Computed values

r²SCAN+rVV10 gives NbOsS4 in bilayer form (remark: this method failed a lab check: work of separation) a W_sep of 0.369 J/m^2. r²SCAN+rVV10 with HSE06 band edges predicts that the tetragonal BaSrTi2O6(110) [perovskite (100)]/tetragonal Cu2ZnGeSe4(001) heterojunction has a valence band offset of BaSrTi2O6 with respect to Cu2ZnGeSe4 of -1.96 eV and a conduction band offset of BaSrTi2O6 with respect to Cu2ZnGeSe4 of 0.545 eV. r²SCAN+rVV10 predicts that cubic Al(100) on a cubic MnS(100) substrate (remark: this method failed a lab check: work of separation) has an ideal work of separation of 0.614 J/m^2. r²SCAN+rVV10 predicts that tetragonal TaO2(100) on an orthorhombic SrN6(011) substrate has a minimum atom–atom distance between film and substrate of 2.14 angstrom and a potential step due to the interface dipole of 0.782 eV. r²SCAN+rVV10 with HSE06 band edges predicts that the orthorhombic Bi2O2S(110)/rhombohedral KLaS2(0001) heterojunction has a valence band offset of Bi2O2S with respect to KLaS2 of -0.127 eV and a conduction band offset of Bi2O2S with respect to KLaS2 of -2.24 eV. r²SCAN+rVV10 predicts that Fm-3m LuN(100) on P63mc ZnO(10-10) has an ideal work of separation of 1.74 J/m^2, a minimum atom–atom distance between film and substrate of 2.07 angstrom and a potential step due to the interface dipole of -1.05 eV. r²SCAN+rVV10 gives cubic PtP2(100) on a cubic Ge(100) substrate an ideal work of separation of 1.85 J/m^2, a minimum atom–atom distance between film and substrate of 2.51 angstrom and a potential step due to the interface dipole of 0.983 eV. r²SCAN+rVV10 with HSE06 band edges gives a monoclinic MoO2(010) contact on cubic ZrO2(111), fit 2 (remark: this method failed a lab check: a barrier's change between two metals on one substrate) an electron barrier height of 1.79 eV and a hole barrier height of 3.20 eV. r²SCAN+rVV10 with HSE06 band edges gives the rhombohedral GeSb2Te4(0001)/trigonal MgCl2(0001) heterojunction a valence band offset of GeSb2Te4 with respect to MgCl2 of 4.46 eV and a conduction band offset of GeSb2Te4 with respect to MgCl2 of -2.31 eV. r²SCAN+rVV10 with HSE06 band edges predicts that the tetragonal LaOCl(001)/rhombohedral Ba2BiSbO6(11-20) heterojunction, fit 3 has a valence band offset of LaOCl with respect to Ba2BiSbO6 of -1.39 eV and a conduction band offset of LaOCl with respect to Ba2BiSbO6 of 1.51 eV. r²SCAN predicts that copper containing dissolved chlorine at 550 kelvin has a Gibbs free energy of grain boundary segregation of -1.09 eV, a minimum segregation energy of -1.34 eV and a volume change per solute atom of 8.57 Å³. r²SCAN+rVV10 predicts that tetragonal InGaAs2(100) [zincblende (110)] on a rhombohedral Ba2NF(10-14) substrate has an ideal work of separation of 0.843 J/m^2, a minimum atom–atom distance between film and substrate of 2.17 angstrom and a potential step due to the interface dipole of 2.53 eV. r²SCAN+rVV10 predicts that hexagonal Tc(0001) on an orthorhombic TiSi(210) substrate, fit 3 has an ideal work of separation of 4.21 J/m^2, a minimum atom–atom distance between film and substrate of 2.37 angstrom and a contact potential difference Φ(Tc) − Φ(TiSi) of 0.257 eV. r²SCAN+rVV10 with HSE06 band edges predicts that the rhombohedral BaSnF6(01-12)/SiO2(100) [I-42d] heterojunction has a valence band offset of BaSnF6 with respect to SiO2 of -0.873 eV and a conduction band offset of BaSnF6 with respect to SiO2 of -0.949 eV. r²SCAN+rVV10 predicts that La3Ga2Al9 (Immm) has a Wad on Cu(111) (r²SCAN+rVV10) of 2.70 J/m^2 and a ratio of work of adhesion to work of cohesion for the interface with Cu(111) (DFT, r2SCAN+rVV10) of 0.724. r²SCAN+rVV10 with HSE06 band edges predicts that Fm-3m Pt(100) on Amm2 KNbO3(100), fit 2 (remark: this method failed a lab check: a barrier's change between two metals on one substrate) has an electron barrier height of 0.442 eV and a hole barrier height of 2.85 eV. r²SCAN with HSE06 band edges gives GdSi on an AlAs(001) substrate (remark: this method failed a lab check: a barrier's change between two contacts on one III–V crystal; this method failed a lab check: a barrier's change between two nitrides or other such compounds on Si or Ge; 4f levels left out) an electron barrier height of 0.391 eV and a hole barrier height of 1.60 eV. r²SCAN+rVV10 gives hexagonal Sm(0001) on an orthorhombic SiS2(100) substrate (remark: this method failed a lab check: work of separation) an ideal work of separation of 1.77 J/m^2. r²SCAN+rVV10 gives rhombohedral RbPrSe2(10-11) on a cubic GaAs(110) substrate an ideal work of separation of 0.243 J/m^2, a minimum atom–atom distance between film and substrate of 2.56 angstrom and a potential step due to the interface dipole of -1.23 eV. r²SCAN+rVV10 gives Fm-3m TiN(100) on R-3m RbLaSe2(10-14) (remark: this method failed a lab check: work of separation) an ideal work of separation of 0.711 J/m^2. r²SCAN+rVV10 predicts that monoclinic Ni3Sn4(100) on a monoclinic Nb6C5(110) substrate has an ideal work of separation of 3.05 J/m^2, a minimum atom–atom distance between film and substrate of 1.91 angstrom and a contact potential difference Φ(Ni3Sn4) − Φ(Nb6C5) of 1.10 eV. r²SCAN+rVV10 predicts that Fm-3m SrTe(100) on P21/c ZrO2(11-1) has an ideal work of separation of 0.611 J/m^2, a minimum atom–atom distance between film and substrate of 2.44 angstrom and a potential step due to the interface dipole of -0.273 eV. r²SCAN+rVV10 with HSE06 band edges predicts that the trigonal CaMg2Sb2(10-11)/cubic Li2Se(111) heterojunction has a valence band offset of CaMg2Sb2 with respect to Li2Se of 1.68 eV and a conduction band offset of CaMg2Sb2 with respect to Li2Se of -0.822 eV. r²SCAN+rVV10 gives hexagonal Co(0001) on a rhombohedral CdCN2(01-12) substrate (remark: this method failed a lab check: work of separation) an ideal work of separation of 1.20 J/m^2. r²SCAN+rVV10 predicts that tetragonal Sn(110) on a hexagonal Ru(10-11) substrate has an ideal work of separation of 3.36 J/m^2, a minimum atom–atom distance between film and substrate of 2.58 angstrom and a contact potential difference Φ(Sn) − Φ(Ru) of -0.473 eV. r²SCAN+rVV10 with HSE06 band edges gives the monoclinic Sb2AsS2(20-1)/cubic GaAs(110) heterojunction a valence band offset of Sb2AsS2 with respect to GaAs of 0.949 eV and a conduction band offset of Sb2AsS2 with respect to GaAs of 0.250 eV. r²SCAN+rVV10 predicts that R-3m PtCoO2(0001) on R-3c Al2O3(0001) has a minimum atom–atom distance between film and substrate of 2.34 angstrom and a potential step due to the interface dipole of 2.83 eV. r²SCAN+rVV10 predicts that cubic Ag(111) on an orthorhombic MgSiN2(100) substrate, fit 2 has a minimum atom–atom distance between film and substrate of 2.25 angstrom and a potential step due to the interface dipole of 0.341 eV. Experiment gives the interface of TiO2 with Cu2ZnSnS4 a valence band offset of 2.1 eV (Cu2ZnSnS4's edge is the higher, film, UPS and XPS). r²SCAN+rVV10 with HSE06 band edges gives I41/amd TiO2(112) on I-4 Cu2ZnSnS4(100) a valence band offset of TiO2 with respect to Cu2ZnSnS4 of -2.67 eV and a conduction band offset of TiO2 with respect to Cu2ZnSnS4 of -0.407 eV. r²SCAN+rVV10 with HSE06 band edges predicts that the cubic YN(100)/tetragonal ZrO2(100) heterojunction, fit 2 has a valence band offset of YN with respect to ZrO2 of 2.33 eV and a conduction band offset of YN with respect to ZrO2 of -2.30 eV. r²SCAN+rVV10 with HSE06 band edges predicts that Cmcm ZrSi2(010) on P4/nmm BaHI(001) (remark: this method failed a lab check: a barrier's change between two metals on one substrate) has an electron barrier height of 0.752 eV and a hole barrier height of 2.74 eV. r²SCAN+rVV10 predicts that hexagonal TaB2(10-12) on an orthorhombic NiSb2(010) substrate, fit 4 has an ideal work of separation of 2.22 J/m^2, a minimum atom–atom distance between film and substrate of 2.27 angstrom and a contact potential difference Φ(TaB2) − Φ(NiSb2) of -0.510 eV.